Calculated properties

We ran DFT-HSE06 on an O vacancy with added 2 H near the interface of amorphous HfO2 on amorphous InGa3Zn2O8 (2.5 Å into the amorphous InGa3Zn2O8 from interface 1) (remark: one site in one model; one charge is only metastable; includes a wider rearrangement of the stack; this method missed its lab check) and found that its (+2/+1) charge transition level above the a-InGa₃Zn₂O₈ VBM is 4.32 eV. We ran HISS on V_Ga decorated with H near the a-Al₂O₃/a-InGa₃Zn₂O₈ interface (2.2 Å into the amorphous InGa3Zn2O8 from interface 1) (remark: one site in one model; includes a wider rearrangement of the stack; the same calculation in HSE06 missed its lab check) and found that its (+2/+1) charge transition level above the a-InGa₃Zn₂O₈ VBM is 1.57 eV and its (+1/0) charge transition level above the a-InGa₃Zn₂O₈ VBM is 1.96 eV.